First-principles data

Within GFN1-xTB (tight binding), Al1 As2 B3 N1 P1 (Amm2) is found to have an average electron effective mass of 0.32 m₀.
Within r²SCAN+rVV10, Ir1 La1 O4 (001) (P2_1/c) (3.7 Å film) is found to have an electron affinity χ of 3.86 eV.
Bi1 Ge1 Y1 (001) (Cmcm) (12.4 Å film) was studied in PBEsol, where its DOS near EF (about ±0.2 eV) equals 0.530 states/eV per atom.
Within HSE06, Cu1 In1 Y4 (010) (P2_1/m) (10.4 Å film) is found to have a calculated band-gap energy of 0.00 eV.
Within TASK, Ag1 Au1 Ba1 Ge2 (I-4m2) is found to have a DOS near EF (about ±0.2 eV) of 0.323 states/eV per atom.
HfCu2 (P6/mmm) was studied in PET-OMat-S (machine-learned potential), where its average volume per atom equals 15.1 Å³/atom.
Al1 Co1 La1 (100) (Pbcm) (11.1 Å film) was studied in HSE06, where its E_vac − EF equals 2.23 eV.
Within r²SCAN+rVV10, a sheet of MnGeS4 (C2/m) (1 layer) is found to have a magnetization M of 0.50 μ_B/atom.
The (11-20) surface of Cs2LiIrBr6 (P-3m1) (14.9 Å film) was studied in HSE06, where its E_surf equals 0.14 J m⁻².
Within PET-OMat-S (machine-learned potential), Al1 Nb1 Ti1 W1 (110) (F-43m) (4.5 Å film) is found to have an E_surf of 2.04 J m⁻².
A substitutional Au impurity at the Cu site (site 1 of 2) in Cu3 Ni4 Pd1 (P2/c) (1 in 12) was studied in r²SCAN, where its ΔE_sub equals 0.24 eV.
A sheet of InSbS (C2/m) (2 layers) was studied in LDA, where its electron affinity χ equals 4.08 eV.
Within DD-r²SCANH, H substituting for O in ferroelectric LiNbO3 (R3c) (1 in 24) is found to have a calculated E_gap (HOMO-LUMO) of 0.000 eV.
Within PBEsol, a substitutional N impurity at the O site (4-fold site) in Gd1 O2 (C2/m) (1 in 16) is found to have an a of 6.583 Å, a b-axis lattice constant of 3.864 Å, a c-axis lattice parameter of 6.280 Å, a mean distance between the dopant and its 4 nearest neighbours of 2.281 Å and a change in average atomic volume of 0.309 %.
Within PBEsol, Ag2 Au4 Pd5 (P-1) is found to have a calculated band-gap energy of 0.00 eV.
Within r²SCAN, a substitutional Rh impurity at the Si site in Cu2 Mg1 Se4 Si1 (Pmn2_1) (1 in 4) is found to have an a of 7.958 Å, a b-axis lattice constant of 6.752 Å, a c-axis lattice parameter of 6.556 Å, a mean distance between the dopant and its 4 nearest neighbours of 2.392 Å and a change in average atomic volume of 0.237 %.